Relaxed structures from a DFT study of Si on B's site next to interstitial H in BN (F-43m)

They can include metastable forms, forms that only their symmetry keeps from distorting, and reference structures, such as a clean host or a free molecule. Many lattices were held, and may come from another functional. Learned potentials proposed many of the starting structures, and made any amorphous part.

A supercell with the defect (107 B, 1 H, 108 N and 1 Si atoms, charge +1, net moment 1 μB), relaxed in HSE06:
217
Lattice="0 10.8294 0 -10.8294 0 0 0 0 10.8294" pbc="T T T"
B -7.215 0.009 0.004
B -3.611 0.003 0.003
B -0.006 0.009 0.007
B -9.024 1.803 0.005
B -5.412 1.804 0.003
B -1.809 1.804 0.003
B -7.212 3.601 0.007
B -3.611 3.606 0.004
B -0.004 3.594 0.011
B -5.405 5.409 0.008
B -1.82 5.41 0.011
B -7.184 7.216 0.035
B -3.611 7.22 0.005
B -5.406 9.029 0.004
B -1.813 9.032 0.007
B -9.028 9.06 0.035
B -9.02 5.374 0.051
B -0.041 7.224 0.051
N -9.928 0.904 0.906
N -6.315 0.904 0.904
N -2.709 0.903 0.904
N -8.12 2.704 0.906
N -4.512 2.706 0.904
N -0.906 2.703 0.907
N -9.929 4.492 0.924
N -6.314 4.51 0.905
N -2.712 4.509 0.907
N -8.118 6.314 0.911
N -4.51 6.316 0.906
N -0.923 6.316 0.924
N -9.93 8.126 0.911
N -6.304 8.123 0.915
N -2.71 8.124 0.906
N -8.121 9.94 0.915
N -4.511 9.929 0.904
N -0.905 9.93 0.905
B -9.025 0.009 1.814
B -5.413 0.002 1.806
B -1.808 0.003 1.808
B -7.217 1.804 1.808
B -3.61 1.804 1.807
B -0.002 1.803 1.809
B -9.024 3.597 1.818
B -5.412 3.606 1.808
B -1.808 3.607 1.809
B -7.212 5.409 1.814
B -3.611 5.412 1.809
B -0.006 5.409 1.819
B -9.024 7.22 1.816
B -5.406 7.219 1.814
B -1.818 7.221 1.818
B -7.215 9.029 1.814
B -3.611 9.028 1.808
B -0.006 9.032 1.814
N -8.121 0.905 2.709
N -4.512 0.903 2.707
N -0.904 0.903 2.708
N -9.927 2.702 2.711
N -6.315 2.706 2.707
N -2.708 2.706 2.708
N -8.12 4.509 2.71
N -4.511 4.51 2.708
N -0.906 4.509 2.711
N -9.928 6.316 2.709
N -6.313 6.316 2.709
N -2.712 6.317 2.711
N -8.121 8.124 2.708
N -4.51 8.123 2.709
N -0.906 8.124 2.71
N -9.928 9.931 2.709
N -6.315 9.929 2.708
N -2.709 9.929 2.707
B -7.217 0.003 3.609
B -3.61 0.002 3.609
B -0.002 0.005 3.608
B -9.024 1.804 3.608
B -5.413 1.804 3.609
B -1.807 1.805 3.609
B -7.216 3.606 3.608
B -3.61 3.608 3.609
B -0.002 3.605 3.609
B -9.023 5.411 3.609
B -5.41 5.412 3.608
B -1.81 5.412 3.609
B -7.214 7.221 3.608
B -3.611 7.22 3.608
B -0.003 7.221 3.609
B -9.024 9.03 3.608
B -5.412 9.028 3.609
B -1.809 9.028 3.608
N -9.927 0.907 4.507
N -6.315 0.903 4.511
N -2.708 0.904 4.511
N -8.12 2.703 4.507
N -4.511 2.706 4.511
N -0.904 2.707 4.511
N -9.927 4.508 4.508
N -6.312 4.509 4.508
N -2.708 4.511 4.511
N -8.118 6.317 4.508
N -4.508 6.317 4.507
N -0.907 6.317 4.508
N -9.927 8.127 4.508
N -6.314 8.124 4.509
N -2.712 8.124 4.507
N -8.12 9.931 4.509
N -4.512 9.929 4.511
N -0.906 9.932 4.508
B -9.024 0.013 5.401
B -5.412 0.003 5.411
B -1.808 0.004 5.411
B -7.216 1.804 5.41
B -3.61 1.805 5.412
B -0.002 1.805 5.409
B -9.024 3.596 5.401
B -5.411 3.607 5.411
B -1.808 3.607 5.411
B -7.209 5.41 5.399
B -3.61 5.412 5.409
B -0.008 5.407 5.398
B -9.019 7.225 5.396
B -5.402 7.221 5.402
B -1.819 7.221 5.401
B -7.212 9.032 5.406
B -3.611 9.028 5.41
B -0.005 9.036 5.399
N -8.12 0.905 6.314
N -4.511 0.903 6.315
N -0.906 0.906 6.314
N -9.927 2.703 6.312
N -6.312 2.703 6.314
N -2.708 2.707 6.315
N -8.112 4.49 6.295
N -4.508 4.509 6.314
N -0.904 4.511 6.316
N -9.926 6.318 6.285
N -6.296 6.316 6.297
N -2.711 6.317 6.312
N -8.119 8.125 6.312
N -4.509 8.124 6.314
N -0.925 8.133 6.295
N -9.929 9.949 6.297
N -6.314 9.93 6.315
N -2.712 9.932 6.314
B -7.212 0.01 7.213
B -3.611 0.005 7.217
B -0.006 0.014 7.213
B -9.023 1.804 7.216
B -5.41 1.803 7.217
B -1.81 1.805 7.217
B -7.209 3.594 7.215
B -3.61 3.605 7.217
B -0.008 3.594 7.211
B -8.999 5.367 7.172
B -5.401 5.409 7.213
B -1.821 5.407 7.211
B -7.168 7.224 7.178
B -3.611 7.221 7.216
B -0.048 7.245 7.172
B -5.405 9.032 7.213
B -1.82 9.036 7.215
B -9.02 9.076 7.178
N -8.011 6.245 8.049
N -10 8.233 8.049
N -9.928 0.905 8.121
N -6.313 0.904 8.121
N -2.712 0.907 8.121
N -8.118 2.703 8.122
N -4.508 2.702 8.121
N -0.907 2.703 8.121
N -9.926 4.48 8.123
N -6.295 4.492 8.12
N -2.711 4.508 8.121
H -9.979 6.264 8.069
N -4.51 6.316 8.121
N -0.934 6.318 8.123
N -6.308 8.126 8.119
N -2.712 8.127 8.122
N -8.118 9.936 8.119
N -4.51 9.931 8.121
N -0.923 9.949 8.12
B -9.024 0.011 9.025
B -5.406 0.009 9.024
B -1.818 0.013 9.025
B -7.214 1.803 9.025
B -3.611 1.804 9.025
B -0.003 1.804 9.026
B -9.019 3.592 9.03
B -5.402 3.597 9.025
B -1.819 3.596 9.025
B -7.168 5.374 9.028
B -3.611 5.411 9.026
B -0.047 5.367 9.049
Si -9.04 7.204 9.008
B -5.404 7.22 9.025
B -1.823 7.225 9.03
B -3.612 9.03 9.025
B -7.184 9.06 9.02
B -0.041 9.076 9.028
N -8.121 0.904 9.928
N -4.51 0.905 9.928
N -0.906 0.905 9.929
N -9.927 2.703 9.931
N -6.314 2.704 9.929
N -2.712 2.703 9.929
N -8.119 4.508 9.93
N -4.509 4.509 9.929
N -0.924 4.49 9.937
N -6.308 6.314 9.931
N -2.711 6.317 9.931
N -4.511 8.124 9.928
N -0.907 8.125 9.93
N -9.93 9.936 9.931
N -6.304 9.94 9.928
N -2.71 9.93 9.929
N -10 6.244 10.038
N -8.061 8.183 9.988
